Compound & Symmetry & Case & Theory & Remark & Result \\
\hline
Ag2Au9Ga & P4/mmm & - & r2SCAN & - & DOS(EF) (with SOC) 0.29 per eV per atom \\
ScMo3B4 & Amm2, No. 38 & - & r2SCAN & - & CIELAB lightness L* 78; CIELAB a* (+ red, − green) 3; CIELAB b* 4; colour coordinate C* (CIELAB) 5 \\
Lu2MoO6 & C2/c & - & r2SCAN & - & lutetium 5d occupation number per atom 1.1; occupied Lu 5d band centre relative to the VBM -3.34 eV; lutetium 4f occupation number per atom 14; occupied Lu 4f band centre relative to the VBM -2.23 eV; molybdenum 4d occupation number per atom 3.3; occupied Mo 4d band centre relative to the VBM -5.36 eV \\
YFeRu & Imma & - & r2SCAN & - & ρ × λ (worst axis) 16.2 ×10⁻¹⁶ Ω m²; transport spin polarization -20 % \\
Y6Au5Sn & Cmmm, No. 65 & - & r2SCAN & - & real part of the relative permittivity at 633 nm -1.1; imaginary part of the dielectric function at 633 nm 11 \\
In3SnTe4 & I4/mmm & 119Sn Mössbauer spectrum & r2SCAN+rVV10 & - & Sn isomer shift δ (vs. CaSnO3 or SnO2) 3.35 mm/s; Sn Mössbauer ΔEQ 0.09 mm/s; main component Vzz of the EFG tensor at Sn -1.10 ×10²¹ V/m²; η of the EFG at Sn 0.00 \\
monoclinic Cu2SiS3 & Cc & - & r2SCAN shifted to the HSE06 gap & - & long-wavelength limit of the optical refractive index n∞ 2.67; high-frequency dielectric constant ε∞ 7.15; n(589 nm) 2.90; long-wavelength birefringence 0.040; birefringence at 589 nm 0.113; direct-transition absorption onset at α = 1 × 10⁴ cm⁻¹ 2.58 eV \\
YPd2Ge2 & P4/nmm, No. 129 & - & r2SCAN & - & Y 4d partial density of states at the Fermi level per eV per Y atom 0.71; Pd 4d partial density of states at the Fermi level per eV per Pd atom 0.30; Ge 4s partial density of states at the Fermi level per eV per Ge atom 0.061; Ge 4p partial density of states at the Fermi level per eV per Ge atom 0.41 \\
CaRh2Sn & P4/mmm, No. 123 & - & r2SCAN & - & shortest Ca–Rh bond length 2.83 angstrom; shortest Rh–Sn bond length 2.83 angstrom \\
KHf2(AsO4)3 & R-3c, No. 167 & - & r2SCAN & - & main component Vzz of the EFG tensor at K -3.15 ×10²¹ V/m²; η of the EFG at K 0.00; magnitude of the K quadrupole coupling constant 4.59 MHz; highest ν_NQR(K) 2.30 MHz; main component Vzz of the EFG tensor at Hf -3.02 ×10²¹ V/m²; η of the EFG at Hf 0.00 \\
BaAgAu2In & I-4m2, No. 119 & - & r2SCAN & - & Ba 5d partial density of states at the Fermi level per eV per Ba atom 0.37; Ag 4d partial density of states at the Fermi level per eV per Ag atom 0.033; Au 5d partial density of states at the Fermi level per eV per Au atom 0.070; In 5s partial density of states at the Fermi level per eV per In atom 0.086; In 5p partial density of states at the Fermi level per eV per In atom 0.65 \\
V4CrRu3 & Pmmm, No. 47 & - & r2SCAN & - & magnetization 0.17 T; spin polarization at the Fermi level 67 % \\
Ca3Pd7Zn2 & R-3m, No. 166 & - & r2SCAN & - & palladium 4d occupation number per atom 9.5; DOS-weighted average of E − EF over occupied Pd 4d states -2.82 eV; zinc 3d occupation number per atom 10; DOS-weighted average of E − EF over occupied Zn 3d states -7.34 eV \\
ScInGa2 & P4/mmm & - & r2SCAN & - & formation enthalpy -0.44 eV atom⁻¹ \\
ScRhAu & P6_3/mmc, No. 194 & - & r2SCAN & - & ⟨V_Bader⟩(Sc) 9.9 Å3; ⟨V_Bader⟩(Rh) 19.7 Å3; ⟨V_Bader⟩(Au) 20.6 Å3 \\
Sr2CuGa3Al4 & P-4m2, No. 115 & - & r2SCAN & metallic, and in good metals electrons carry most of the heat & K/G 2.03; longitudinal sound velocity vL 4.86 km/s; transverse sound velocity 2.65 km/s; mean sound velocity vm 2.96 km/s; ΘD 322 K; κ_min 0.75 W/(m·K) \\